First-principles data

compound  symmetry  method  result
InN<sub>3</sub>Ti<sub>4</sub>  P6<sub>3</sub>/mmc  PBEsol, from the Fermi surface  mean plasma energy ħω_p 1.74 eV
CFe<sub>6</sub>N<sub>2</sub>  C2/m  r²SCAN, from the Fermi surface  mean plasma energy ħω_p 2.63 eV
NiTa2S5  Cmcm  r²SCAN+rVV10, from the Fermi surface  mean plasma energy ħω_p 0.61 eV
Au<sub>3</sub>Ga<sub>8</sub>Sr<sub>2</sub>  I4/mmm  r²SCAN+rVV10, from the Fermi surface  mean plasma energy ħω_p 5.36 eV
PdGa5  I4/mcm  r²SCAN+rVV10, from the Fermi surface  mean plasma energy ħω_p 5.11 eV
MoCoP  Pnma  r²SCAN, from the Fermi surface  mean plasma energy ħω_p 2.26 eV
La3ScSb3Te2  P63/mcm  r²SCAN+rVV10, from the Fermi surface  mean plasma energy ħω_p 2.70 eV
LuMgPb  I4/mmm  r²SCAN+rVV10, from the Fermi surface  mean plasma energy ħω_p 3.14 eV
Zr2Rh  P6222  r²SCAN, from the Fermi surface  mean plasma energy ħω_p 1.76 eV
H<sub>5</sub>K<sub>2</sub>Pt  P4/mmm  r²SCAN+rVV10, from the Fermi surface  mean plasma energy ħω_p 3.51 eV
Nb<sub>5</sub>P<sub>4</sub>Pd<sub>4</sub>  I4/m  r²SCAN, from the Fermi surface  mean plasma energy ħω_p 2.59 eV
IrLi<sub>2</sub>Pt  R-3m  r²SCAN+rVV10, from the Fermi surface  mean plasma energy ħω_p 6.83 eV
Si<sub>3</sub>Te<sub>2</sub>Th<sub>4</sub>  P-3m1  PBEsol, from the Fermi surface  mean plasma energy ħω_p 3.47 eV
NaNiCu3As2  R3m  r²SCAN, from the Fermi surface  mean plasma energy ħω_p 4.00 eV
K3Pd3H7  Pmmm  r²SCAN+rVV10, from the Fermi surface  mean plasma energy ħω_p 4.47 eV
HfTa<sub>2</sub>Te<sub>2</sub>  I4mm  r²SCAN+rVV10, from the Fermi surface  mean plasma energy ħω_p 2.72 eV
BePd  P2<sub>1</sub>3  r²SCAN, from the Fermi surface  mean plasma energy ħω_p 4.65 eV
B<sub>4</sub>Fe<sub>2</sub>Nb  Immm  r²SCAN, from the Fermi surface  mean plasma energy ħω_p 3.13 eV
AuBaIn<sub>3</sub>  I4mm  r²SCAN+rVV10, from the Fermi surface  mean plasma energy ħω_p 5.22 eV
Nb<sub>2</sub>O<sub>3</sub>Ta  P4/mmm  r²SCAN, from the Fermi surface  mean plasma energy ħω_p 5.28 eV
Ca3Pd2H7  I4/mmm  PBEsol, from the Fermi surface  mean plasma energy ħω_p 4.01 eV
Ta<sub>3</sub>Te<sub>2</sub>  I4/mmm  a sum over the Fermi surface (r²SCAN on LDA's structure, without spin-orbit coupling)  mean plasma energy ħω_p 4.46 eV; minimum plasma frequency over all directions 1.99 eV; intraband plasma frequency maximised over crystal directions 5.27 eV; root mean square Fermi velocity 6.30 10⁵ m/s; ρλ 16.4 10⁻¹⁶ Ω m²; best-axis resistivity scaling figure of merit ρ<sub>0</sub> × λ 12.0 10⁻¹⁶ Ω m²
1212-type CaCu<sub>2</sub>O<sub>7</sub>Sr<sub>2</sub>Tl  -  r²SCAN+rVV10, from the Fermi surface  mean plasma energy ħω_p 2.53 eV
La3Si3Cl2  C2/m  r²SCAN+rVV10, from the Fermi surface  mean plasma energy ħω_p 1.84 eV